DFT results

crystal  symmetry  method  result
C3NTa4  Fmm2, No. 42  PBEsol  average distance from N to its 6 nearest neighbors 2.250 angstrom
N8Nb4Ta3V  Cm, No. 8  r2SCAN  average distance from N to its 6 nearest neighbors 2.211 angstrom
C5Hf4NZr2  Cm, No. 8  r2SCAN  average distance from N to its 6 nearest neighbors 2.329 angstrom; average distance from C to its 6 nearest neighbors 2.320 angstrom
C3HfN5Zr7  Cm, No. 8  r2SCAN  average distance from N to its 6 nearest neighbors 2.315 angstrom; average distance from C to its 6 nearest neighbors 2.310 angstrom
HfZr7C5N3  Cm  r2SCAN  average distance from N to its 6 nearest neighbors 2.332 angstrom; average distance from C to its 6 nearest neighbors 2.327 angstrom
In2NP5Sc3Y  C2/m, No. 12  PBEsol  average distance from N to its 6 nearest neighbors 2.436 angstrom; average distance from P to its 6 nearest neighbors 2.702 angstrom